Computed values

| formula | space group | case | method | remark | result |
|---|---|---|---|---|---|
| amorphous InGaZnO4 of low density (5.53 g/cm³) | - | O atom (bonded to 1 In and 2 Ga; 2.89 Å from the defect) at an O vacancy (charge +2; the missing O was bonded to 2 In and 2 Ga; nearest metals In at 2.3 Å, Ga at 2.5 Å, In at 2.6 Å, Ga at 3.0 Å and Ga at 3.3 Å) | LAK on r2SCAN geometries | such values missed their lab check; a learned potential made the glass | electric quadrupole coupling constant C_Q of the O-17 nucleus 5.18 MHz |
| otherwise clean (10-10) surface of GaN subjected to +3.0% strain in the surface plane | - | reaction H* + H* → H2(g) (recombinative desorption) at two bonded surface atoms (Ga-H and N-H), 1.40 nm² surface cell | ωB97M-V//r2SCAN+rVV10 | r2SCAN+rVV10 missed its lab check on barriers | energy barrier 2.60 eV; reverse activation barrier measured from the adsorbed final state 0.80 eV |
| MoSi2 | I4/mmm | free-standing 0.68 nm thick (110) film, 3 atomic layers, with 5.6 Cl atoms/nm² adsorbed in an ordered layer on the top face, 300 K, current along [1-1-1] | r2SCAN | not checked against measurements | ballistic-limit G/W 5.49 G₀/nm; conductance per unit cross-section in the ballistic limit 0.627 ×10¹⁵ S/m²; per-area ballistic conductance ratio (G/A)/(G/A)_bulk 4.63; relative conductivity σ/σ_bulk (constant-τ approximation, same τ for both) 2.46; ballistic conductance ratio G/G_clean (same crystallographic direction) 1.11 |
| amorphous InGaZnO_x (In/Ga/Zn molar ratio 2/1/1) | - | Zn atom (bonded to 4 O; 3.48 Å from the defect) at interstitial H (charge +1; as a hydroxyl; nearest metals Zn at 2.5 Å, In at 2.5 Å, In at 2.6 Å, Ga at 2.7 Å and In at 3.1 Å) | r2SCAN | not checked against measurements; a learned potential made the glass; without the cell's charged background, about 0.2 eV higher per unit of positive charge; with the core hole its sign may differ | initial-state chemical shift of the Zn 1s binding energy from its mean in the defect-free film -0.02 eV; defect-induced initial-state shift in the Zn 1s binding energy of the same atom -0.03 eV |